Calculated properties

In₂O₃ with an amorphous structure, O atom (bonded to 4 In at 2.17 to 2.31 Å), defect-free, quenched sample 6; LAK on r2SCAN geometries (remark: such values missed their lab check; a learned potential made the glass); ¹⁷O C_Q: -1.62 MHz
bare Cu2O(111), etch step F2(g) → F (on 1 Cu) + F (on 3 Cu), with the surface's Cu-Cu and Cu-Cu formed, and Cu-Cu and Cu-Cu parted (F2 breaking its F-F bond), 1.24 nm² cell; HSE06-D3(BJ)//r2SCAN+rVV10 (remark: a state is metallic, and so sensitive to the k-mesh; its electronic state is in doubt; the surface is metastable, as it has a lower form); theoretical thin-slab band gap including surface states with the products adsorbed: 0.54 eV
wurtzite ZnO with Na on 8.33% of the cation sites and In on 8.33% of the cation sites, stress-free, one quasi-random Zn40Na4In4O48 cell, uniform polarization reversal through the layered hexagonal structure; r2SCAN (remark: not checked against measurements); polarization reversal barrier: 70.5 meV per formula unit; ΔE between final and initial polarization states, E_final − E_initial, with dopants kept on their original sites: 7.0 meV per formula unit; switched charge density along c divided by two (Ps): 77.6 μC cm⁻²
SiOₓ (amorphous, x = 1.5, cell formula Si₄₄O₆₆), reaction Si-O + H2 → Si-H + H-O of one molecule with one Si-O bond, at one 1.65 Å bond picked for a low product, with the attacked Si bonded to 2 O and 2 Si, and the leaving O to 2 Si at an angle of 153° to the bond; transition-state theory on r2SCAN+rVV10 (remark: not checked against measurements; the glass is a bond-switching model; no tunnelling or back reaction); log10 of the attempt frequency in s⁻¹ at 900 °C, including the zero-point energy factor: 11.7
Cu (copper) (Fm-3m, No. 225), ordered alloy formed by replacing 1 out of every 16 Cu atoms with Mn, neutral Cu15Mn cell of symmetry Im-3m, in tension along [110], other stresses relaxed; r2SCAN; E_strain at tensile strain ε = 1%: 0.5 meV/atom; E_strain at tensile strain ε = 2.5%: 2.9 meV/atom; E_strain at tensile strain ε = 5%: 9.8 meV/atom; E_strain at tensile strain ε = 6.2%: 13.9 meV/atom; E_strain at tensile strain ε = 6.9%: 16.1 meV/atom; E_strain at tensile strain ε = 7.5%: 18.2 meV/atom
4H-silicon carbide, Si-site As complexed with antisite Si on the C sublattice (AsSi–SiC), 4H polytype, charge 0, spin 1/2, on the hexagonal site of C and the quasi-cubic site of Si, about Cs symmetry, nucleus: C with 4 Si at 1.88 to 1.89 Å, 5.25 Å from the atom with the most spin; HSE06 (remark: this charge is never the stable one); A(¹³C) principal value (smallest in magnitude): 10.5 MHz; intermediate-magnitude principal value of the ¹³C hyperfine tensor: 10.5 MHz; largest-magnitude principal component of the carbon-13 HFC tensor: 11.0 MHz; core-polarization contribution to the ¹³C isotropic hyperfine coupling constant: 0.26 MHz
N(CH₃)₂-precovered (3.9 nm⁻²), Si-terminated TaSi₂(10-12) with adsorbed SiH₄, 1.53 nm² cell; RPBE//rev-vdW-DF2 (remark: the same calculation in rev-vdW-DF2 missed its lab check on clean surfaces; the layer rearranges into a higher form than its reference, and a lower one may exist); E_ads (negative if bound): 0.58 eV
N/W(100), 1.2 N atoms/nm², most stable site; RPBE on rescaled rev-vdW-DF2 geometries (remark: the same calculation in rev-vdW-DF2 missed its lab check on pure metals); nitrogen adsorption energy ΔE_ads referenced to NH₃(g) − 3/2 H₂(g) (negative values are exothermic): -0.82 eV
amorphous phase of In-Ga-Zn-O with 1:2:1 cation stoichiometry, O atom (bonded to 1 In, 1 Ga and 1 Zn; 2.73 Å from the defect) at an O vacancy holding one H (charge +1; as H on metal; the missing O was bonded to 2 Ga and 1 Zn; nearest metals Ga at 1.7 Å, Zn at 2.2 Å, Ga at 2.9 Å, Ga at 3.0 Å and Zn at 3.3 Å); LAK on r2SCAN geometries (remark: such values missed their lab check; a learned potential made the glass; includes a lasting rearrangement of the glass); ¹⁷O C_Q: 5.31 MHz
bare monoclinic ZrO2(-111), Si atom (in Br3Si; bonded to 3 Br, and to O of the surface) of reacted SiBr4 (split into Br3Si (on O and Zr) and Br (on Zr)), coverage 0.75 per nm²; r2SCAN on r2SCAN+rVV10 geometries (remark: other products may be lower); ground-state Bader charge of Si: 2.78 e; Bader atomic charge q(Si) in the core-hole final state, hole charge counted: 1.93 e; adsorbate Bader electron gain in the core-hole state (overstates charge transfer): 0.30
a free-standing (011) film of 4 cation layers cut from polar orthorhombic (Pca21) Hf0.5Zr0.5O2, polar axis c, Hf and Zr in alternate planes, 1×2 cell, with 1 × (O²⁻ added on the positive face and O²⁻ taken off on the negative face) per 75 Å² cell, faces named by its polarization as cut; HSE06 on r2SCAN+rVV10 geometries (remark: not checked against measurements; the film left that phase as it relaxed, and what it became depends on the search; the bare film is only metastable); total-energy difference from the pristine slab per charge pair introduced at the surfaces (negative = stabilizing): -2.787 eV
cubic Ni₃Al (trinickel aluminide) (Pm-3m, No. 221), L12 structure, in tension along [110], other stresses relaxed; r2SCAN; true stress at 8.4% tensile strain: 12.1 GPa; true stress at 10% tensile strain: 11.8 GPa